Crystal  Case  Method  Remark  Result
low-cristobalite SiO₂ (101) facet terminated by single silanols at 4.9/nm²  O atom (in a molecule with no bond to the surface; bonded to C and Si; accepting an H bond from O; one of 2 alike) of intact adsorbed SiHMe(OEt)2, coverage 0.61 × 10¹⁴ cm⁻²  r²SCAN ΔSCF on r²SCAN+rVV10 geometries  its lab check passed, but had no case like this  O 1s core-level binding energy (CLBE, from the surface's pre-adsorption vacuum level, aligned to one measured peak) 538.20 eV; O 1s binding energy shift relative to the substrate peak 0.22 eV; O 1s CLS in the initial-state approximation, relative to the substrate peak 0.34 eV; relaxation contribution to the O 1s chemical shift with respect to the substrate peak -0.12 eV
hydroxylated monoclinic HfO₂(001) surface (7.6 bridging OH/nm²)  surface O atom (bonded to 2 Hf, and to N of the adsorbate; accepting an H bond from O; 0.2 Å below the adsorbate-free surface's top heavy atom) beside reacted NF3 (split into NO (with O from the slab, on O) and 3 × F (on Hf)), coverage 0.95 × 10¹⁴ cm⁻²  HSE06 ΔSCF on r²SCAN+rVV10 geometries  its lab check passed, but had no case like this; other products may be lower; less sure, as electrons probably drifted into a level that the hole pulls down  O 1s core-level binding energy (CLBE, from the surface's pre-adsorption vacuum level, aligned to one measured peak) 536.80 eV; O 1s binding energy shift relative to the substrate peak 1.49 eV